Calculated properties

PdRh$_8$ in I4/mmm, neutral Pd-on-Rh antisite defect (next to 2 Pd and 10 Rh), 27-atom simulation cell | r²SCAN+D3(BJ) | average DOS within approximately ±0.4 eV of the Fermi level: 1.438 states/eV per atom